Computed values

Formula, Space group, System, Theory, Remark, Highest-frequency Γ mode without LO–TO splitting [cm^-1]
MoMn2Al, "Fm-3m, no. 225", "(001) biaxial strain, ε = -4.5%", r²SCAN, doubtful; without LO-TO splitting, 333